DFT-r2SCAN run on tetragonal Ta4N3 (#139), C_i diffusion, on the way C takes a site of N and pushes that atom out, at the highest saddle for diffusion in three dimensions, C next to 4 Ta, host N displaced off the lattice sites finished: shortest carbon-tantalum distance = 1.91 Å, d(C–nearest occupied ideal Ta site) = 1.38 Å, separation between the carbon atom and the closest vacant nitrogen lattice site = 1.6 Å, jump length λ of the carbon atom = 3.09 Å